Relaxed structures from a DFT study of an N vacancy near the interface of SiO2 on the polar faces of GaN

They can include metastable forms and reference structures, such as a clean host or a free molecule. Learned potentials proposed many of the starting structures, and made any amorphous part.

A periodic cell (Ga79H6N74O73Si33, charge -2, net moment 1 μB), relaxed in r2SCAN:
265
Lattice="11.4786 0 0 -0.4415 11.4701 0 0.483 -0.349 25.1699" pbc="T T T"
N 2.302 8.893 0.392
N 4.651 11.289 0.409
N 8.448 7.252 0.533
N 9.387 4.227 0.703
N 6.245 4.937 0.745
N 3.226 5.779 0.71
N 0.123 6.522 0.722
N 5.37 8.104 0.712
N 1.901 0.487 0.825
N 7.734 10.389 0.823
N 10.322 1.219 0.913
N 7.22 1.992 0.875
N 4.111 2.783 0.935
N 1.012 3.498 0.851
N 10.744 9.597 0.861
Ga 6.77 0.169 1.329
Ga 3.74 0.931 1.301
Ga 8.012 5.473 1.284
Ga 1.898 7.123 1.265
Ga 10.252 7.773 1.277
Ga 4.078 9.608 1.262
Ga 8.991 2.47 1.447
Ga 2.766 4.04 1.436
Ga 11.132 4.776 1.373
Ga 4.993 6.273 1.386
Ga 7.148 8.598 1.367
Ga 1.09 10.103 1.363
Ga 0.582 1.722 1.503
Ga 5.88 3.23 1.517
Ga 9.466 10.91 1.504
N 1.899 7.036 3.24
N 6.762 0.119 3.293
N 3.674 0.926 3.288
N 11.147 4.726 3.325
N 8.058 5.505 3.266
N 4.982 6.223 3.316
N 10.227 7.783 3.259
N 7.073 8.538 3.315
N 1.142 10.008 3.318
N 0.589 1.658 3.419
N 8.952 2.439 3.393
N 5.874 3.192 3.426
N 2.761 3.971 3.365
N 9.437 10.825 3.423
Ga 4.499 10.966 3.714
Ga 0.12 6.535 3.911
Ga 1.941 0.353 3.959
Ga 10.29 1.159 4.025
Ga 7.178 1.885 3.999
Ga 4.09 2.676 3.998
Ga 1 3.463 3.997
Ga 9.374 4.245 3.973
Ga 6.315 4.996 3.989
Ga 3.211 5.758 3.955
Ga 8.456 7.285 3.951
Ga 2.587 8.725 4.017
Ga 10.803 9.529 3.956
Ga 7.62 10.3 3.967
Ga 5.199 8.042 4.051
N 4.535 11.028 5.806
N 1.895 0.36 5.912
N 7.17 1.887 5.934
N 4.082 2.667 5.946
N 0.996 3.443 5.928
N 9.369 4.226 5.921
N 6.307 4.976 5.936
N 3.231 5.737 5.905
N 0.13 6.502 5.883
N 8.511 7.26 5.91
N 10.751 9.541 5.906
N 7.637 10.299 5.919
N 10.287 1.146 5.968
N 5.454 7.996 6.006
N 2.334 8.8 5.974
Ga 6.723 0.086 6.525
Ga 3.674 0.839 6.515
Ga 8.933 2.427 6.536
Ga 11.148 4.713 6.536
Ga 1.91 7.01 6.539
Ga 10.276 7.773 6.543
Ga 9.411 10.799 6.541
Ga 0.601 1.648 6.562
Ga 5.86 3.189 6.556
Ga 2.754 3.967 6.559
Ga 8.052 5.494 6.602
Ga 4.986 6.233 6.621
Ga 7.197 8.525 6.603
Ga 4.119 9.282 6.587
Ga 1.019 10.059 6.592
N 6.754 0.103 8.493
N 3.654 0.859 8.479
N 0.606 1.641 8.521
N 8.921 2.426 8.464
N 5.847 3.2 8.503
N 2.721 3.974 8.5
N 11.141 4.69 8.481
N 1.935 7.008 8.461
N 10.265 7.771 8.499
N 4.133 9.287 8.54
N 9.435 10.786 8.493
N 8.033 5.483 8.568
N 4.986 6.236 8.571
N 7.205 8.532 8.561
N 1.018 10.064 8.564
Ga 10.269 1.144 9.015
Ga 0.166 6.497 9.016
Ga 7.158 1.905 9.119
Ga 4.052 2.682 9.053
Ga 9.371 4.192 9.135
Ga 1.917 0.363 9.213
Ga 0.978 3.431 9.184
Ga 3.216 5.736 9.202
Ga 8.51 7.262 9.215
Ga 2.365 8.773 9.178
Ga 10.753 9.521 9.21
Ga 7.668 10.319 9.163
Ga 4.543 11.072 9.156
Ga 6.263 4.955 9.258
Ga 5.444 8.017 9.252
N 10.233 1.155 10.897
N 3.984 2.724 10.943
N 0.222 6.489 10.882
N 7.133 1.929 11.07
N 9.357 4.178 11.077
N 3.227 5.726 11.125
N 2.385 8.766 11.092
N 7.737 10.344 11.113
N 4.543 11.118 11.095
N 0.9 3.4 11.207
N 8.519 7.241 11.198
N 5.494 8.012 11.217
N 1.926 0.373 11.278
N 6.218 4.92 11.271
N 10.79 9.466 11.251
Ga 11.108 4.813 11.61
Ga 6.775 0.125 11.679
Ga 3.757 0.99 11.695
Ga 0.441 1.541 11.689
Ga 8.918 2.384 11.666
Ga 5.721 3.084 11.718
Ga 10.355 7.581 11.662
Ga 9.531 10.875 11.681
Ga 2.722 3.963 11.797
Ga 8.017 5.422 11.777
Ga 1.907 6.995 11.787
Ga 7.244 8.591 11.875
Ga 4.125 9.312 11.885
Ga 1.123 9.984 11.904
Ga 4.922 6.269 11.953
O 10.653 5.988 13.083
O 10.942 0.294 13.2
O 4.897 2.06 13.215
H 2.7 3.876 13.323
H 1.686 6.897 13.297
O 8.969 2.01 13.447
O 6.708 -0.073 13.451
O 8.184 5.286 13.576
O 7.412 8.969 13.67
O 1.405 9.743 13.686
O 4.79 6.368 13.798
Si 9.824 0.918 14.262
Si 9.607 5.56 14.253
Si 7.071 10.382 14.392
Si 4.967 2.424 14.808
O 8.493 11.13 14.802
O 6.064 3.638 14.9
Si 2.362 9.492 14.94
O 10.116 4.249 15.031
O 3.14 8.074 14.986
O 3.493 10.669 14.998
Si 3.924 6.671 15.121
O 3.518 2.908 15.347
O 2.808 5.482 15.324
O 9.616 6.827 15.273
O 10.589 1.666 15.484
O 0.979 3.492 15.695
O 6.074 10.236 15.685
O 5.43 1.201 15.753
Si 2.493 4.018 15.923
Si 10.893 3.188 15.955
Si 4.72 11.082 15.974
O 7.37 5.832 16.054
Si 6.783 4.303 16.186
O 1.503 9.571 16.307
Si 8.517 6.943 16.437
O 4.788 6.759 16.544
O 7.911 3.284 16.728
O 8.167 8.518 16.658
O 10.466 9.894 16.866
O 5.638 4.425 17.336
O 10.363 3.322 17.504
O 2.63 4.113 17.511
Si 0.466 9.616 17.506
Si 8.985 9.659 17.487
O 4.242 10.809 17.499
O 8.061 10.974 17.693
Si 5.271 5.923 17.864
O 9.118 6.477 17.869
Si 8.828 3.195 18.068
O 0.486 8.203 18.326
O 0.886 10.831 18.516
O 6.601 6.427 18.699
O 8.571 1.817 18.857
Si 2.731 4.878 18.909
O 4.06 5.814 18.928
Si 4.856 -0.16 19.026
Si 7.982 0.321 19.011
O 9.334 9.195 19.008
O 8.37 4.367 19.103
Si 8.14 5.977 19.066
O 6.393 0.311 19.169
O 1.444 5.825 19.165
O 3.953 1.171 19.27
Si 0.975 7.314 19.594
O 2.848 3.671 19.955
O 4.002 10.061 20.002
Si 1.169 -0.126 20.052
O 2.263 8.045 20.237
O 1.621 1.41 20.297
Si 3.098 2.117 20.288
O 8.117 11.067 20.349
Si 9.41 10.103 20.357
O 8.599 6.631 20.46
O 10.663 11.118 20.457
O 11.226 7.123 20.657
Si 2.852 9.383 20.94
O 1.646 10.456 21.032
Si 9.768 7.363 21.316
O 9.496 8.955 21.473
O 3.952 2.24 21.646
O 5.395 0.113 22.24
O 3.239 8.957 22.457
Si 4.84 1.516 22.774
O 9.643 6.757 22.833
O 5.756 9.006 23.375
O 6.048 2.288 23.541
O 4.923 4.519 23.487
O 11.069 4.624 23.538
O 1.11 7.678 23.475
O 9.802 2.26 23.616
O 8.369 4.437 23.629
O 2.336 5.09 23.55
O 7.881 -0.221 23.708
O 1.128 1.229 23.723
O 6.962 6.611 23.699
Ga 5.675 10.775 23.681
O 4.282 6.958 23.793
Si 2.278 8.733 23.779
O 8.353 8.662 23.806
O 1.625 10.233 23.827
O 9.975 10.661 23.836
O 3.699 1.046 23.893
Ga 0.768 5.935 23.94
Ga 6.601 4.056 23.976
Si 8.523 7.081 23.967
Ga 10.869 0.919 24.118
Si 9.8 3.8 24.053
Si 3.785 5.431 24.09
Si 5.722 7.633 24.114
Si 2.314 0.299 24.239
Si 8.495 10.189 24.229
H 7.679 1.621 25.019
H 1.501 3.091 24.998
H 11.193 9.37 25.014
H 4.679 2.464 25.091

A periodic cell (Ga79H6N74O73Si33, charge -2, net moment 1 μB), relaxed in r2SCAN:
265
Lattice="11.4786 0 0 -0.4415 11.4701 0 0.483 -0.349 25.1699" pbc="T T T"
N 2.315 8.829 0.394
N 8.497 7.158 0.476
N 5.529 7.899 0.518
N 4.579 11.022 0.613
N 9.394 4.148 0.707
N 6.274 4.827 0.724
N 3.231 5.728 0.696
N 0.154 6.475 0.736
N 1.89 0.451 0.841
N 10.72 9.556 0.823
N 7.72 10.34 0.838
N 10.315 1.17 0.913
N 7.185 1.862 0.921
N 1.015 3.459 0.852
N 4.108 2.689 0.968
Ga 8.027 5.407 1.262
Ga 5.025 6.172 1.319
Ga 1.924 7.094 1.298
Ga 10.274 7.724 1.255
Ga 7.225 8.512 1.276
Ga 4.186 9.157 1.288
Ga 1.058 10.069 1.32
Ga 6.711 0.047 1.436
Ga 3.727 0.834 1.372
Ga 2.773 3.991 1.438
Ga 11.134 4.736 1.376
Ga 0.567 1.693 1.509
Ga 8.962 2.4 1.452
Ga 5.878 3.15 1.53
Ga 9.451 10.869 1.505
N 8.055 5.492 3.244
N 10.242 7.784 3.24
N 7.184 8.528 3.232
N 3.637 0.934 3.336
N 11.145 4.758 3.328
N 4.988 6.23 3.262
N 1.951 7.18 3.28
N 0.997 10.106 3.273
N 6.617 0.049 3.389
N 0.549 1.704 3.426
N 8.908 2.424 3.398
N 5.854 3.187 3.439
N 2.748 4.016 3.367
N 9.38 10.847 3.423
Ga 5.302 8.123 3.683
Ga 3.21 5.824 3.935
Ga 0.154 6.58 3.91
Ga 8.488 7.263 3.928
Ga 10.733 9.55 3.949
Ga 1.883 0.406 3.976
Ga 10.259 1.171 4.032
Ga 7.128 1.853 4.022
Ga 4.063 2.702 4.008
Ga 0.988 3.498 4.003
Ga 9.364 4.241 3.963
Ga 6.307 5.002 3.973
Ga 2.491 9.053 4.031
Ga 7.58 10.305 3.971
Ga 4.324 10.975 4.097
N 5.372 8.093 5.784
N 1.871 0.401 5.933
N 0.98 3.479 5.933
N 9.354 4.256 5.912
N 6.284 5.021 5.919
N 3.206 5.786 5.883
N 0.107 6.538 5.88
N 8.48 7.291 5.889
N 10.725 9.573 5.902
N 7.609 10.338 5.925
N 10.264 1.174 5.976
N 7.154 1.93 5.953
N 4.053 2.717 5.959
N 2.302 8.842 5.986
N 4.527 11.149 6.046
Ga 8.917 2.465 6.54
Ga 11.13 4.751 6.53
Ga 4.963 6.322 6.533
Ga 1.886 7.056 6.524
Ga 10.246 7.807 6.536
Ga 7.129 8.557 6.532
Ga 9.386 10.825 6.547
Ga 6.738 0.148 6.603
Ga 3.62 0.926 6.606
Ga 0.572 1.689 6.575
Ga 5.835 3.236 6.561
Ga 2.736 4.023 6.558
Ga 8.032 5.524 6.586
Ga 4.089 9.333 6.59
Ga 0.986 10.101 6.611
N 3.616 0.917 8.547
N 0.582 1.682 8.533
N 8.904 2.466 8.468
N 5.826 3.242 8.509
N 2.703 4.022 8.501
N 11.123 4.729 8.476
N 4.973 6.296 8.51
N 1.914 7.051 8.45
N 10.243 7.809 8.492
N 7.167 8.563 8.509
N 4.117 9.318 8.543
N 9.418 10.82 8.498
N 6.755 0.15 8.551
N 8.017 5.518 8.551
N 0.997 10.107 8.578
Ga 10.245 1.181 9.023
Ga 0.148 6.536 9.007
Ga 7.146 1.958 9.143
Ga 4.032 2.74 9.08
Ga 9.355 4.232 9.132
Ga 1.884 0.406 9.248
Ga 0.961 3.474 9.187
Ga 6.239 5.009 9.232
Ga 3.207 5.789 9.178
Ga 8.481 7.301 9.188
Ga 5.425 8.053 9.248
Ga 2.346 8.81 9.177
Ga 10.734 9.554 9.214
Ga 7.652 10.34 9.163
Ga 4.525 11.112 9.161
N 10.215 1.191 10.904
N 0.209 6.528 10.874
N 3.969 2.774 10.966
N 7.12 1.973 11.09
N 9.345 4.215 11.072
N 3.221 5.772 11.104
N 2.37 8.806 11.091
N 7.724 10.371 11.111
N 4.527 11.154 11.104
N 0.888 3.439 11.213
N 8.502 7.277 11.176
N 5.483 8.047 11.213
N 1.908 0.412 11.3
N 6.203 4.965 11.255
N 10.776 9.5 11.255
Ga 11.096 4.851 11.604
Ga 10.338 7.615 11.649
Ga 6.762 0.159 11.677
Ga 3.746 1.032 11.706
Ga 0.423 1.579 11.706
Ga 8.907 2.425 11.677
Ga 5.708 3.13 11.726
Ga 9.516 10.909 11.679
Ga 2.707 4.017 11.801
Ga 8.003 5.46 11.764
Ga 1.897 7.033 11.777
Ga 4.909 6.307 11.949
Ga 7.234 8.622 11.871
Ga 4.112 9.348 11.884
Ga 1.11 10.019 11.913
O 10.644 6.021 13.076
O 10.946 0.333 13.198
O 4.889 2.072 13.218
H 2.69 3.96 13.329
H 1.688 6.915 13.288
O 6.722 -0.048 13.45
O 8.971 2.047 13.456
O 8.179 5.311 13.563
O 7.426 8.992 13.665
O 1.41 9.761 13.691
O 4.781 6.379 13.798
Si 9.601 5.584 14.244
Si 9.829 0.951 14.264
Si 7.087 10.406 14.386
Si 4.965 2.432 14.811
O 8.507 11.155 14.798
O 6.066 3.644 14.897
Si 2.373 9.508 14.939
O 10.116 4.277 15.027
O 3.141 8.084 14.994
O 3.514 10.676 14.989
Si 3.93 6.685 15.132
O 3.515 2.918 15.345
O 9.613 6.851 15.265
O 2.822 5.496 15.366
O 10.597 1.695 15.486
O 0.98 3.526 15.708
O 6.096 10.253 15.681
O 5.43 1.212 15.759
Si 2.501 4.025 15.944
Si 10.893 3.218 15.957
Si 4.737 11.088 15.969
O 7.382 5.834 16.051
Si 6.79 4.307 16.182
O 1.522 9.607 16.308
Si 8.525 6.949 16.439
O 4.807 6.779 16.548
O 7.913 3.283 16.727
O 8.176 8.521 16.679
O 10.484 9.887 16.868
O 5.645 4.435 17.331
O 10.363 3.344 17.506
O 2.648 4.078 17.536
Si 0.486 9.608 17.507
Si 9.007 9.658 17.499
O 4.273 10.793 17.494
O 8.083 10.974 17.703
Si 5.286 5.933 17.862
O 9.134 6.469 17.863
Si 8.83 3.2 18.068
O 0.526 8.173 18.289
O 0.897 10.804 18.543
O 6.617 6.437 18.697
O 8.582 1.819 18.857
Si 2.765 4.853 18.927
O 4.08 5.809 18.928
Si 4.879 -0.175 19.02
Si 8.004 0.32 19.02
O 9.371 9.205 19.02
O 8.366 4.367 19.105
Si 8.154 5.978 19.063
O 6.415 0.299 19.185
O 3.974 1.157 19.244
O 1.476 5.8 19.18
Si 1.013 7.302 19.57
O 2.913 3.654 19.985
O 4.026 10.055 20.006
Si 1.196 -0.141 20.076
O 2.295 8.045 20.209
O 1.659 1.395 20.306
Si 3.143 2.088 20.291
Si 9.436 10.106 20.375
O 8.147 11.075 20.359
O 8.627 6.633 20.45
O 10.692 11.116 20.494
O 11.258 7.136 20.624
Si 2.88 9.367 20.944
O 1.676 10.443 21.055
Si 9.807 7.362 21.293
O 9.512 8.947 21.481
O 4.019 2.148 21.641
O 5.327 -0.037 22.358
O 3.248 8.903 22.458
Si 4.86 1.425 22.806
O 9.728 6.734 22.801
O 5.784 8.893 23.279
O 6.101 2.178 23.533
O 4.924 4.379 23.537
O 2.343 5.023 23.533
O 7.051 6.509 23.485
O 1.123 7.631 23.478
O 9.812 2.202 23.6
O 8.395 4.367 23.617
O 11.089 4.572 23.567
O 1.126 1.168 23.723
O 4.333 6.839 23.705
O 7.769 -0.307 23.78
O 8.363 8.597 23.835
Si 2.291 8.685 23.78
O 1.656 10.193 23.847
Ga 5.587 10.597 23.796
O 9.906 10.636 23.809
O 3.698 1.043 23.936
Si 8.571 7.006 23.907
Ga 6.634 3.941 23.961
Ga 0.793 5.886 23.951
Si 5.803 7.485 23.956
Ga 10.868 0.864 24.121
Si 9.82 3.734 24.056
Si 3.795 5.345 24.075
Si 8.446 10.141 24.243
Si 2.323 0.267 24.258
H 1.501 3.059 24.999
H 11.144 9.329 24.977
H 7.63 1.462 25.066
H 4.651 2.372 25.123

A periodic cell (Ga79H6N74O73Si33, charge -2, net moment 1 μB), relaxed in r2SCAN:
265
Lattice="11.4786 0 0 -0.4415 11.4701 0 0.483 -0.349 25.1699" pbc="T T T"
N 2.144 8.817 0.248
N 8.425 7.232 0.516
N 4.56 11.072 0.631
N 9.359 4.201 0.696
N 3.216 5.74 0.711
N 0.073 6.494 0.684
N 5.359 8.068 0.701
N 1.883 0.462 0.822
N 6.215 4.911 0.762
N 10.662 9.584 0.807
N 7.702 10.383 0.843
N 10.307 1.21 0.912
N 7.178 1.936 0.906
N 1.01 3.484 0.852
N 4.103 2.695 0.994
Ga 1.849 7.067 1.216
Ga 7.992 5.457 1.275
Ga 10.227 7.756 1.258
Ga 7.154 8.584 1.347
Ga 3.835 9.305 1.276
Ga 1 10.086 1.277
Ga 6.723 0.118 1.408
Ga 3.718 0.84 1.403
Ga 8.963 2.448 1.448
Ga 2.773 4.001 1.445
Ga 11.112 4.754 1.357
Ga 4.978 6.269 1.402
Ga 0.569 1.712 1.501
Ga 5.868 3.206 1.541
Ga 9.435 10.91 1.505
N 1.901 7.03 3.199
N 10.268 7.791 3.239
N 1.011 10.094 3.24
N 11.165 4.74 3.314
N 8.069 5.521 3.259
N 5.005 6.405 3.341
N 7.243 8.576 3.284
N 6.806 0.165 3.357
N 3.766 0.793 3.371
N 0.629 1.694 3.417
N 8.98 2.465 3.394
N 2.815 3.978 3.376
N 9.454 10.874 3.421
N 5.887 3.24 3.451
Ga 2.511 8.871 3.606
Ga 3.251 5.808 3.935
Ga 0.149 6.549 3.895
Ga 8.525 7.286 3.943
Ga 10.774 9.553 3.945
Ga 1.958 0.366 3.961
Ga 10.327 1.195 4.026
Ga 7.214 1.938 4.024
Ga 4.126 2.642 4.01
Ga 1.034 3.496 3.993
Ga 9.393 4.267 3.968
Ga 6.311 5.075 3.99
Ga 5.43 8.292 4.03
Ga 7.68 10.35 3.986
Ga 4.683 10.905 4.062
N 2.444 8.859 5.749
N 1.941 0.403 5.913
N 1.037 3.482 5.927
N 9.411 4.267 5.919
N 6.345 5.021 5.935
N 3.278 5.784 5.879
N 0.174 6.548 5.863
N 8.55 7.294 5.907
N 10.796 9.574 5.895
N 7.689 10.344 5.943
N 10.332 1.186 5.971
N 7.226 1.941 5.959
N 4.122 2.709 5.954
N 5.501 8.052 5.985
N 4.61 11.133 6.011
Ga 1.971 7.098 6.447
Ga 2.801 4.022 6.534
Ga 11.192 4.764 6.521
Ga 10.317 7.808 6.533
Ga 1.101 10.07 6.512
Ga 6.816 0.154 6.609
Ga 3.701 0.911 6.568
Ga 0.641 1.685 6.565
Ga 8.989 2.473 6.553
Ga 5.903 3.236 6.562
Ga 8.092 5.531 6.603
Ga 5.029 6.291 6.593
Ga 7.246 8.568 6.613
Ga 4.16 9.326 6.577
Ga 9.47 10.839 6.555
N 1.981 7.076 8.393
N 3.697 0.919 8.513
N 0.654 1.687 8.534
N 8.979 2.464 8.486
N 5.9 3.243 8.511
N 2.782 4.034 8.474
N 11.184 4.745 8.464
N 5.04 6.288 8.549
N 10.307 7.813 8.485
N 4.175 9.324 8.531
N 1.08 10.094 8.504
N 9.49 10.834 8.505
N 6.827 0.153 8.552
N 8.082 5.52 8.571
N 7.253 8.575 8.565
Ga 10.317 1.183 9.05
Ga 0.221 6.554 8.988
Ga 4.101 2.742 9.061
Ga 1.04 3.506 9.133
Ga 9.424 4.233 9.144
Ga 1.971 0.386 9.186
Ga 7.214 1.959 9.155
Ga 3.263 5.805 9.16
Ga 8.558 7.301 9.213
Ga 2.412 8.816 9.166
Ga 10.813 9.562 9.186
Ga 7.729 10.354 9.191
Ga 4.594 11.114 9.152
Ga 6.305 5.005 9.254
Ga 5.489 8.061 9.252
N 4.038 2.779 10.945
N 0.267 6.537 10.863
N 10.315 1.189 10.955
N 7.188 1.969 11.102
N 0.98 3.497 11.146
N 9.412 4.201 11.087
N 3.278 5.792 11.084
N 2.423 8.815 11.075
N 7.787 10.379 11.129
N 4.589 11.158 11.085
N 8.567 7.278 11.198
N 5.537 8.058 11.22
N 10.839 9.504 11.201
N 1.985 0.413 11.273
N 6.262 4.967 11.27
Ga 0.568 1.661 11.51
Ga 11.157 4.867 11.6
Ga 10.404 7.637 11.632
Ga 6.821 0.155 11.693
Ga 3.823 1.038 11.703
Ga 8.978 2.411 11.72
Ga 5.772 3.129 11.724
Ga 9.573 10.884 11.733
Ga 2.79 4.04 11.773
Ga 8.067 5.457 11.77
Ga 1.954 7.044 11.769
Ga 7.287 8.629 11.886
Ga 4.163 9.362 11.88
Ga 1.146 10.019 11.891
Ga 4.961 6.318 11.95
O 10.707 5.988 13.095
O 4.901 2.042 13.2
O 10.767 0.033 13.328
H 2.743 3.959 13.297
H 1.743 6.899 13.274
O 6.662 -0.12 13.449
O 8.949 1.949 13.474
O 8.224 5.286 13.563
O 7.441 8.977 13.685
O 1.378 9.692 13.66
O 4.771 6.371 13.795
Si 9.646 5.546 14.25
Si 9.748 0.83 14.325
Si 7.01 10.357 14.428
Si 4.957 2.393 14.799
O 6.061 3.601 14.886
Si 2.312 9.465 14.935
O 10.123 4.216 15.018
O 3.12 8.063 15.006
O 3.407 10.674 15.005
O 8.33 11.168 14.981
Si 3.907 6.658 15.126
O 3.505 2.887 15.317
O 2.798 5.46 15.338
O 9.628 6.798 15.288
O 10.583 1.619 15.483
O 5.402 1.163 15.742
O 0.971 3.456 15.696
O 5.96 10.147 15.667
Si 10.882 3.141 15.946
Si 2.483 3.986 15.921
O 7.364 5.794 16.038
Si 4.652 11.05 15.969
Si 6.774 4.269 16.176
O 1.425 9.534 16.282
Si 8.506 6.906 16.432
O 4.775 6.735 16.546
O 7.895 3.246 16.724
O 8.125 8.473 16.655
O 10.395 9.887 16.866
O 5.62 4.392 17.317
O 10.346 3.279 17.497
O 2.634 4.048 17.512
Si 0.398 9.592 17.488
Si 8.917 9.629 17.486
O 4.197 10.787 17.501
O 7.964 10.918 17.717
Si 5.251 5.884 17.859
O 9.098 6.44 17.868
Si 8.812 3.153 18.064
O 0.421 8.172 18.299
O 0.836 10.808 18.492
O 6.581 6.381 18.697
O 8.545 1.774 18.854
Si 2.707 4.832 18.902
O 4.04 5.764 18.923
Si 4.808 -0.175 19.022
Si 7.928 0.29 19.029
O 9.28 9.165 19.006
O 8.357 4.327 19.1
O 1.413 5.784 19.118
Si 8.121 5.936 19.063
O 6.338 0.308 19.199
O 3.9 1.155 19.238
Si 0.935 7.272 19.549
Si 1.118 -0.159 20.032
O 2.808 3.641 19.973
O 3.955 10.053 20.004
O 2.239 8.004 20.16
O 1.594 1.365 20.312
Si 3.068 2.082 20.288
Si 9.366 10.076 20.352
O 8.066 11.032 20.367
O 10.608 11.107 20.43
O 8.574 6.597 20.457
O 11.198 7.076 20.626
Si 2.796 9.336 20.897
O 1.57 10.385 20.997
Si 9.75 7.334 21.3
O 9.485 8.927 21.465
O 3.962 2.168 21.627
O 5.304 0.011 22.362
O 3.149 8.88 22.414
Si 4.818 1.472 22.799
O 9.617 6.742 22.824
O 0.944 7.676 23.369
O 5.705 8.954 23.359
O 6.043 2.235 23.545
O 4.869 4.432 23.5
O 11.027 4.588 23.514
O 9.75 2.232 23.614
O 8.323 4.402 23.633
O 2.294 5.104 23.557
O 1.097 1.237 23.738
O 6.952 6.581 23.682
Si 2.131 8.71 23.693
O 7.737 -0.245 23.805
O 4.286 6.89 23.779
O 8.311 8.661 23.815
O 1.576 10.254 23.775
Ga 5.552 10.672 23.82
O 9.872 10.686 23.801
O 3.663 1.083 23.931
Ga 0.7 5.93 23.896
Si 9.759 3.772 24.044
Ga 6.562 4.008 23.985
Si 8.501 7.076 23.955
Ga 10.839 0.912 24.117
Si 3.758 5.386 24.09
Si 5.706 7.583 24.104
Si 2.289 0.304 24.241
Si 8.414 10.194 24.247
H 7.632 1.555 25.05
H 1.506 3.079 24.999
H 11.074 9.349 24.961
H 4.651 2.341 25.148
